{"formula": "V₆OsGe", "sg": "Pm-3, no. 200", "case": "Sb dopant on a Ge site (Sb_Ge), 1 in 4", "xc": "PBE", "energy of substitution [eV]": 0.93}